Co5Ba2Ge4 (space group C2/m) was studied in r2SCAN meta-GGA, where its E_f equals -0.27 eV atom⁻¹.
RuRbF5 (space group C2/c) was studied in r2SCAN meta-GGA, where its rubidium 4p occupation number per atom equals 6.0, its occupied Rb 4p band center relative to the valence band maximum equals -9.10 eV, its ruthenium 4d occupation number per atom equals 5.6, its occupied Ru 4d band center relative to the valence band maximum equals -3.87 eV, its fluorine 2p occupation number per atom equals 5.6 and its occupied F 2p band center relative to the valence band maximum equals -4.58 eV.
Within r2SCAN meta-GGA, Cr2Ba3S6 (space group R-3c) is found to have an electron effective mass of 2.10 m0.
Within r2SCAN meta-GGA, Zn7Ni (space group Fm-3m) is found to have a mean atomic volume of 13.2 Å³ per atom.
Within r2SCAN meta-GGA, RhCr5V6 (space group Immm) is found to have an average Bader charge of V of 0.58 e, an average Bader charge of Cr of -0.35 e and an average Bader charge of Rh of -1.75 e.
Within r2SCAN meta-GGA, SnNi2La (space group Pnma) is found to have an average Bader charge of La of 1.40 e, an average Bader charge of Ni of -0.61 e and an average Bader charge of Sn of -0.18 e.
RbFrTe (space group Pnma) was studied in r2SCAN+rVV10, where its average Bader charge of Fr equals 0.73 e, its average Bader charge of Rb equals 0.75 e and its average Bader charge of Te equals -1.47 e.
Within r2SCAN meta-GGA, IrNiMo2 (space group Pmm2) is found to have a spontaneous magnetization of 0.026 T and a spin polarization ratio at the Fermi level of -4 %.
Within r2SCAN meta-GGA, CuPtRhTi (space group F-43m) is found to have an E_f of -0.69 eV atom⁻¹.
Within r2SCAN meta-GGA, Al3Au2CuHf3 (space group P-62m) is found to have an aluminum 3p occupation number per atom of 2.6 and a centre of gravity of the occupied Al 3p states with respect to the Fermi energy of -3.68 eV.
Within r2SCAN meta-GGA, AuSr2O2Cl (space group R-3m) is found to have an E_f of -2.32 eV atom⁻¹.
Mg4GaBi2 (space group P1) was studied in r2SCAN meta-GGA, where its maximum ρλ over the transport axes equals 116 ×10⁻¹⁶ Ω m².